CaEu<sub>2</sub>Al<sub>6</sub>Ge<sub>6</sub> (P-31m, no. 162); PET-OMat-S (machine-learned potential); arithmetic mean of the Voigt and Reuss shear moduli 30.11 GPa; E<sub>VRH</sub> 76.29 GPa; stiffness matrix element C11 102.7 GPa; stiffness matrix element C12 30.79 GPa; stiffness matrix element C13 38.36 GPa; stiffness matrix element C33 74.08 GPa
Cs<sub>2</sub>KMoF<sub>6</sub> (Fm-3m, no. 225); PBEsol; arithmetic mean of the Voigt and Reuss shear moduli 16.81 GPa; E<sub>VRH</sub> 43.92 GPa; stiffness matrix element C11 80.12 GPa; stiffness matrix element C12 16.58 GPa; stiffness matrix element C44 10.66 GPa; maximum spin magnetic moment on a single atom 2.505 μB
Zr12ScAl5N6 (P-62m); PET-OMat-S (machine-learned potential); arithmetic mean of the Voigt and Reuss shear moduli 75.51 GPa; E<sub>VRH</sub> 187.6 GPa; stiffness matrix element C11 230.4 GPa; stiffness matrix element C12 77.90 GPa; stiffness matrix element C13 70.93 GPa; stiffness matrix element C33 195.9 GPa
NaCrTe<sub>2</sub> (P-3m1, no. 164); PBEsol; arithmetic mean of the Voigt and Reuss shear moduli 22.84 GPa; E<sub>VRH</sub> 57.53 GPa; stiffness matrix element C11 79.96 GPa; stiffness matrix element C12 25.85 GPa; stiffness matrix element C13 23.92 GPa; stiffness matrix element C33 56.77 GPa
Mg3Sc2O6 (R3m); SevenNet-l3i5 (machine-learned potential); arithmetic mean of the Voigt and Reuss shear moduli 56.05 GPa; E<sub>VRH</sub> 147.6 GPa; stiffness matrix element C11 227.6 GPa; stiffness matrix element C12 129.5 GPa; stiffness matrix element C13 75.67 GPa; stiffness matrix element C33 201.7 GPa
InSb<sub>5</sub>Te<sub>9</sub> (P3m1, no. 156); r2SCAN+D3(BJ); arithmetic mean of the Voigt and Reuss shear moduli 13.20 GPa; E<sub>VRH</sub> 34.60 GPa; stiffness matrix element C11 67.70 GPa; stiffness matrix element C12 27.40 GPa; stiffness matrix element C13 18.23 GPa; stiffness matrix element C33 32.73 GPa
Tl<sub>2</sub>TeO<sub>4</sub> (I4/mmm, no. 139); SevenNet-0 (machine-learned potential) (remark: doubtful: it relaxed to a cell whose proportions differ from the given one's by over 8%); arithmetic mean of the Voigt and Reuss shear moduli 18.03 GPa; E<sub>VRH</sub> 43.71 GPa; stiffness matrix element C11 131.1 GPa; stiffness matrix element C12 5.42 GPa; stiffness matrix element C13 7.75 GPa; stiffness matrix element C33 15.98 GPa
Pb3Ge5Se2Te6 (Cm); PET-OMat-S (machine-learned potential); arithmetic mean of the Voigt and Reuss shear moduli 15.32 GPa; E<sub>VRH</sub> 38.97 GPa; VRH Poisson's ratio 0.272; longitudinal wave speed c<sub>L</sub> in a polycrystal 2.729 km s⁻¹; polycrystalline shear wave velocity 1.528 km s⁻¹; elastic Debye temperature θ<sub>D</sub> 162.6 K
Cr<sub>2</sub>N (chromium heminitride) (Pbcn, no. 60); PET-OMat-S (machine-learned potential); arithmetic mean of the Voigt and Reuss shear moduli 102.9 GPa; E<sub>VRH</sub> 271.3 GPa; VRH Poisson's ratio 0.318; longitudinal wave speed c<sub>L</sub> in a polycrystal 7.536 km s⁻¹; polycrystalline shear wave velocity 3.891 km s⁻¹; elastic Debye temperature θ<sub>D</sub> 610.1 K [experiment: Cr2N (hexagonal, P-31m): Young's modulus 313.8 GPa]
Pd2Au3In2 (C2/m); MACE-MPA-0 (machine-learned potential); arithmetic mean of the Voigt and Reuss shear moduli 19.37 GPa; E<sub>VRH</sub> 54.75 GPa; VRH Poisson's ratio 0.413; longitudinal wave speed c<sub>L</sub> in a polycrystal 3.120 km s⁻¹; polycrystalline shear wave velocity 1.199 km s⁻¹; elastic Debye temperature θ<sub>D</sub> 153.9 K
Sc<sub>4</sub>SiO<sub>8</sub> (C2/m, no. 12); MACE-MPA-0 (machine-learned potential); arithmetic mean of the Voigt and Reuss shear moduli 55.62 GPa; E<sub>VRH</sub> 145.4 GPa; VRH Poisson's ratio 0.308; longitudinal wave speed c<sub>L</sub> in a polycrystal 7.372 km s⁻¹; polycrystalline shear wave velocity 3.887 km s⁻¹; elastic Debye temperature θ<sub>D</sub> 570.6 K
Cu2MnGeS2Te2 (C2); SevenNet-l3i5 (machine-learned potential); arithmetic mean of the Voigt and Reuss shear moduli 17.56 GPa; E<sub>VRH</sub> 48.26 GPa; VRH Poisson's ratio 0.374; longitudinal wave speed c<sub>L</sub> in a polycrystal 4.144 km s⁻¹; polycrystalline shear wave velocity 1.858 km s⁻¹; elastic Debye temperature θ<sub>D</sub> 218.1 K
Cd<sub>2</sub>ZnSe<sub>2</sub>Te (I-4m2, no. 119); SevenNet-0 (machine-learned potential); arithmetic mean of the Voigt and Reuss shear moduli 13.92 GPa; E<sub>VRH</sub> 37.78 GPa; stiffness matrix element C11 64.24 GPa; stiffness matrix element C12 26.48 GPa; stiffness matrix element C13 38.70 GPa; stiffness matrix element C33 61.33 GPa
TiV<sub>5</sub>Mo<sub>2</sub> (I4/mmm, no. 139); MACE-MPA-0 (machine-learned potential); arithmetic mean of the Voigt and Reuss shear moduli 29.50 GPa; E<sub>VRH</sub> 84.10 GPa; stiffness matrix element C11 290.5 GPa; stiffness matrix element C12 139.2 GPa; stiffness matrix element C13 135.0 GPa; stiffness matrix element C33 293.5 GPa
Nb<sub>2</sub>Mn<sub>3</sub>Al (Cmmm, no. 65); PET-OMat-S (machine-learned potential); arithmetic mean of the Voigt and Reuss shear moduli 80.17 GPa; E<sub>VRH</sub> 206.3 GPa; VRH Poisson's ratio 0.287; longitudinal wave speed c<sub>L</sub> in a polycrystal 5.984 km s⁻¹; polycrystalline shear wave velocity 3.273 km s⁻¹; elastic Debye temperature θ<sub>D</sub> 451.2 K
TaAu3 (Pm-3m); PET-OMat-S (machine-learned potential); arithmetic mean of the Voigt and Reuss shear moduli 19.07 GPa; E<sub>VRH</sub> 54.84 GPa; stiffness matrix element C11 166.1 GPa; stiffness matrix element C12 136.8 GPa; stiffness matrix element C44 22.76 GPa; VRH Poisson's ratio 0.438
CoNiMn<sub>2</sub> (P-6m2, no. 187); PBEsol; arithmetic mean of the Voigt and Reuss shear moduli 136.2 GPa; E<sub>VRH</sub> 353.5 GPa; stiffness matrix element C11 472.0 GPa; stiffness matrix element C12 242.2 GPa; stiffness matrix element C13 160.1 GPa; stiffness matrix element C33 556.6 GPa
TiCu<sub>5</sub>As (P4/mmm, no. 123); PET-OMat-S (machine-learned potential); arithmetic mean of the Voigt and Reuss shear moduli 17.39 GPa; E<sub>VRH</sub> 49.61 GPa; stiffness matrix element C11 117.4 GPa; stiffness matrix element C12 109.5 GPa; stiffness matrix element C13 105.7 GPa; stiffness matrix element C33 136.4 GPa
Zr4RuAlC2 (P-6m2); PET-MAD-S 1.6 (machine-learned potential); arithmetic mean of the Voigt and Reuss shear moduli 86.25 GPa; E<sub>VRH</sub> 214.5 GPa; stiffness matrix element C11 280.7 GPa; stiffness matrix element C12 71.73 GPa; stiffness matrix element C13 75.13 GPa; stiffness matrix element C33 249.4 GPa
TaMoNi12Ga2 (I4/mmm); MACE-MPA-0 (machine-learned potential); arithmetic mean of the Voigt and Reuss shear moduli 94.90 GPa; E<sub>VRH</sub> 246.1 GPa; stiffness matrix element C11 342.2 GPa; stiffness matrix element C12 99.20 GPa; stiffness matrix element C13 161.9 GPa; stiffness matrix element C33 283.4 GPa
Hg3Zn3Se5Te (P3m1); SevenNet-0 (machine-learned potential); arithmetic mean of the Voigt and Reuss shear moduli 13.37 GPa; E<sub>VRH</sub> 36.50 GPa; stiffness matrix element C11 62.89 GPa; stiffness matrix element C12 38.30 GPa; stiffness matrix element C13 31.38 GPa; stiffness matrix element C33 77.53 GPa
MoZn4Cd2 (I4/mmm); HSE06; arithmetic mean of the Voigt and Reuss shear moduli 48.74 GPa; E<sub>VRH</sub> 123.9 GPa; stiffness matrix element C11 171.6 GPa; stiffness matrix element C12 34.47 GPa; stiffness matrix element C13 67.87 GPa; stiffness matrix element C33 129.7 GPa
WNi<sub>4</sub>Ag<sub>3</sub> (I4/mmm, no. 139); PET-OMat-S (machine-learned potential); arithmetic mean of the Voigt and Reuss shear moduli 51.55 GPa; E<sub>VRH</sub> 139.1 GPa; stiffness matrix element C11 211.5 GPa; stiffness matrix element C12 114.4 GPa; stiffness matrix element C13 138.6 GPa; stiffness matrix element C33 174.5 GPa
CaY<sub>3</sub>Al<sub>8</sub> (R3m, no. 160); MACE-MPA-0 (machine-learned potential); arithmetic mean of the Voigt and Reuss shear moduli 49.94 GPa; E<sub>VRH</sub> 120.8 GPa; stiffness matrix element C11 134.8 GPa; stiffness matrix element C12 35.20 GPa; stiffness matrix element C13 37.56 GPa; stiffness matrix element C33 132.8 GPa
KNiRhCl<sub>6</sub> (P-31c, no. 163); PET-OMat-S (machine-learned potential); arithmetic mean of the Voigt and Reuss shear moduli 10.63 GPa; E<sub>VRH</sub> 27.38 GPa; highest Γ-point phonon frequency of the simulation cell 314.0 cm-1; total energy with respect to the P312-ordered phase 0.009 meV per atom; VRH Poisson's ratio 0.288; longitudinal wave speed c<sub>L</sub> in a polycrystal 3.507 km s⁻¹
TiV<sub>4</sub>Mo (F-43m, no. 216); r2SCAN; arithmetic mean of the Voigt and Reuss shear moduli 29.39 GPa; E<sub>VRH</sub> 83.90 GPa; stiffness matrix element C11 236.5 GPa; stiffness matrix element C12 170.7 GPa; stiffness matrix element C44 27.26 GPa; VRH Poisson's ratio 0.427
C4H20B4Br2N2O6 (P-1), at 3 GPa; rVV10; arithmetic mean of the Voigt and Reuss shear moduli 10.48 GPa; E<sub>VRH</sub> 28.43 GPa; VRH Poisson's ratio 0.356
PtNi<sub>8</sub> (I4/mmm, no. 139); EAM (force field); arithmetic mean of the Voigt and Reuss shear moduli 80.72 GPa; E<sub>VRH</sub> 212.7 GPa; stiffness matrix element C11 326.1 GPa; stiffness matrix element C12 92.22 GPa; stiffness matrix element C13 164.4 GPa; stiffness matrix element C33 256.3 GPa
HfWSe<sub>4</sub> (P-3m1, no. 164); rVV10; arithmetic mean of the Voigt and Reuss shear moduli 26.27 GPa; E<sub>VRH</sub> 64.51 GPa; stiffness matrix element C11 111.0 GPa; stiffness matrix element C12 19.12 GPa; stiffness matrix element C13 17.22 GPa; stiffness matrix element C33 50.35 GPa
Ag<sub>9</sub>Cu (P4/m, no. 83); PET-OMAD-S (machine-learned potential); arithmetic mean of the Voigt and Reuss shear moduli 38.88 GPa; E<sub>VRH</sub> 105.1 GPa; stiffness matrix element C11 160.5 GPa; stiffness matrix element C12 90.80 GPa; stiffness matrix element C13 102.3 GPa; stiffness matrix element C33 147.9 GPa
Ga4Al3NP6 (R3m); MACE-MPA-0 (machine-learned potential); arithmetic mean of the Voigt and Reuss shear moduli 39.82 GPa; E<sub>VRH</sub> 104.1 GPa; stiffness matrix element C11 143.5 GPa; stiffness matrix element C12 65.80 GPa; stiffness matrix element C13 55.13 GPa; stiffness matrix element C33 170.6 GPa
Cr<sub>3</sub>In (Pm-3n, no. 223); BEEF-vdW (remark: doubtful: the cell is unstable against strain in DFT); arithmetic mean of the Voigt and Reuss shear moduli 51.31 GPa; E<sub>VRH</sub> 140.9 GPa; stiffness matrix element C11 256.6 GPa; stiffness matrix element C12 148.5 GPa; stiffness matrix element C44 49.58 GPa; VRH Poisson's ratio 0.373